Simulation summary

According to PET-OMat-S+D3(BJ) (machine-learned potential), HfPtS2Se2 (space group Pm) has an atomic volume of 21.1 Å³/atom. According to DFT (LDA), β-TaNO (space group P21/c) (remark: doubtful) has a directionally averaged hole effective mass (harmonic mean) of 1.210 m_e. According to HSEsol, rhombohedral BiFeO3 (+3% (0001) biaxial strain) has a computed energy gap of 3.16 eV. At the DFT-PBE level, In3PAsSb (space group Imm2, No. 44) (+0.75% (001) biaxial strain) shows a largest As–ligand distance in the first coordination shell of 2.691 Å and a perpendicular strain ε_⊥ along the (001) normal of -0.798 %. At the DFT (r2SCAN) level, RbPF6 (space group R-3, No. 148) shows a lowest ω_opt(Γ) (< 0 if imaginary) of 61.66 cm⁻¹, an orientationally averaged electronic relative permittivity ε_r,∞ of 1.887, a long-wavelength refractive index n_∞ averaged over polarisation directions of 1.374 and a double refraction (n_e − n_o) of 0.012. According to DFT-PBEsol, ordered Ge0.5Si0.5O2 (space group Cmmm, No. 65) (under uniaxial strain of +1.2% in the [001] direction) has an energy relative to the unstrained structure of 1.815 meV per atom and a longitudinal stress in uniaxial tension (+) or compression (−) of 5.772 GPa. At the DFT-PBE level, ZrMoRu2N2 (space group P4mm, No. 99) (6 GPa) shows a DOS within ~0.2 eV of E_F of 0.765 states/eV per atom. According to HSEsol, AlBAs2 (space group R3m) has a computed minimum vertical band gap of 1.298 eV.